Calculated properties

1. monoclinic ZrO2 (P21/c), La on Zr's site next to interstitial H, charge -1, spin 1/2, about C1 symmetry, nucleus: Zr with 7 O at 2.09 to 2.27 Å, 3.32 Å from the atom with the most spin: r2SCAN on HSE06 geometries (remark: hardly checked against measurements for such a metal; this charge is never the stable one; much of the isotropic part may be the PAW potential's error; the isotropic part is numerically unsure by about 3 MHz; the orbital term is left out, and may be large; the isotropic part lacks core polarization; in a test radical the isotropic part was over 25% off the all-electron value) ⁹¹Zr isotropic hyperfine coupling constant 21.8 MHz